First-principles data

r²SCAN+rVV10 predicts that the etch step *Cu + *F → CuF(g) (the Cu is an adatom, and takes F from the terrace) on Cu(111) with 1.1 F per nm² on its terrace (0.88 nm² cell) has a Cu-F distance at the transition state (a bond that the reaction forms) of 2.38 Å, a Cu-F distance at the transition state (a bond that the reaction breaks, shortest of 3) of 2.07 Å, a Cu-F distance at the transition state (a bond that the reaction breaks, longest of 3) of 2.34 Å and a lower bound on the transition state's imaginary frequency of 66 cm-1.